Simulation summary

1. orthorhombic InZn3 (Cmcm): r²SCAN+rVV10 plasma frequency along a 7.07 eV, plasma frequency along b 9.10 eV, plasma frequency along c 8.87 eV, highest plasma frequency of any direction 9.10 eV
2. monoclinic Sb5Se5S2 (C2/m): r²SCAN+rVV10 plasma frequency along a 2.51 eV, plasma frequency along b 4.19 eV, plasma frequency along c 0.85 eV, highest plasma frequency of any direction 4.19 eV
3. trigonal Sn2CuPt2 (P-3m1): r²SCAN+rVV10 plasma frequency along a 5.53 eV, plasma frequency along b 5.53 eV, plasma frequency along c 4.29 eV, highest plasma frequency of any direction 5.53 eV
4. monoclinic Al2Ca3SrGe2O12 (Pm): r²SCAN+rVV10 plasma frequency along a 2.20 eV, plasma frequency along b 2.27 eV, plasma frequency along c 2.20 eV, highest plasma frequency of any direction 2.27 eV
5. NiAs-type ScTe: r²SCAN+rVV10 plasma frequency along a 2.76 eV, plasma frequency along b 2.76 eV, plasma frequency along c 3.96 eV, highest plasma frequency of any direction 3.96 eV
6. tetragonal Zn2HgAg2 (I4mm): r²SCAN+rVV10 plasma frequency along a 8.44 eV, plasma frequency along b 8.44 eV, plasma frequency along c 8.00 eV, highest plasma frequency of any direction 8.44 eV
7. epsilon-SnCu3 (Pmmn): r²SCAN+rVV10 plasma frequency along a 7.74 eV, plasma frequency along b 7.48 eV, plasma frequency along c 7.28 eV, highest plasma frequency of any direction 7.74 eV
8. CaZr3S6 (C2/m): r²SCAN+rVV10 plasma frequency along a 4.10 eV, plasma frequency along b 4.21 eV, plasma frequency along c 1.85 eV, highest plasma frequency of any direction 4.21 eV
9. cubic InTe3 (Im-3m): r²SCAN+rVV10 plasma frequency along a 7.65 eV, plasma frequency along b 7.65 eV, plasma frequency along c 7.65 eV, highest plasma frequency of any direction 7.65 eV
10. rhombohedral Cu2SeS (R3m): r²SCAN+rVV10 plasma frequency along a 4.32 eV, plasma frequency along b 4.32 eV, plasma frequency along c 1.89 eV, highest plasma frequency of any direction 4.32 eV
11. LiTe3 (Im-3m): r²SCAN+rVV10 plasma frequency along a 7.12 eV, plasma frequency along b 7.12 eV, plasma frequency along c 7.12 eV, highest plasma frequency of any direction 7.12 eV
12. monoclinic NbHfSr2O6 (P21/c): r²SCAN+rVV10 plasma frequency along a 1.25 eV, plasma frequency along b 1.62 eV, plasma frequency along c 1.42 eV, highest plasma frequency of any direction 1.62 eV
13. orthorhombic Bi2Sb (Pmma): r²SCAN+rVV10 plasma frequency along a 3.03 eV, plasma frequency along b 9.42 eV, plasma frequency along c 2.89 eV, highest plasma frequency of any direction 9.42 eV
14. Ba3O (P63/mcm): r²SCAN+rVV10 plasma frequency along a 1.99 eV, plasma frequency along b 1.99 eV, plasma frequency along c 2.59 eV, highest plasma frequency of any direction 2.59 eV
15. orthorhombic YTe2Se (Cmcm): r²SCAN plasma frequency along a 8.14 eV, plasma frequency along b 0.42 eV, plasma frequency along c 8.11 eV, mean plasma frequency within the layers in r2SCAN 8.12 eV
16. rhombohedral PtK4 (R-3m): r²SCAN+rVV10 plasma frequency along a 2.04 eV, plasma frequency along b 2.04 eV, plasma frequency along c 1.70 eV, highest plasma frequency of any direction 2.04 eV
17. Y3Se4 (C2/m): r²SCAN+rVV10 plasma frequency along a 2.87 eV, plasma frequency along b 3.77 eV, plasma frequency along c 2.90 eV, highest plasma frequency of any direction 3.77 eV
18. AgIn (Pm-3m): r²SCAN+rVV10 plasma frequency along a 9.11 eV, plasma frequency along b 9.11 eV, plasma frequency along c 9.11 eV, highest plasma frequency of any direction 9.11 eV
19. rhombohedral TaHgS2 (R-3m): r²SCAN+rVV10 plasma frequency along a 4.69 eV, plasma frequency along b 4.69 eV, plasma frequency along c 2.14 eV, highest plasma frequency of any direction 4.69 eV
20. AuBi2 (P-3m1): r²SCAN+rVV10 plasma frequency along a 7.84 eV, plasma frequency along b 7.84 eV, plasma frequency along c 6.66 eV, highest plasma frequency of any direction 7.84 eV
21. TiTeS (P3m1): r²SCAN+rVV10 plasma frequency along a 2.04 eV, plasma frequency along b 2.04 eV, plasma frequency along c 0.54 eV, highest plasma frequency of any direction 2.04 eV
22. rutile NbO2 (P42/mnm): r²SCAN+rVV10 plasma frequency along a 3.10 eV, plasma frequency along b 3.10 eV, plasma frequency along c 6.71 eV, highest plasma frequency of any direction 6.71 eV
23. trigonal GeSb2 (P-3m1): r²SCAN+rVV10 plasma frequency along a 6.69 eV, plasma frequency along b 6.69 eV, plasma frequency along c 5.77 eV, highest plasma frequency of any direction 6.69 eV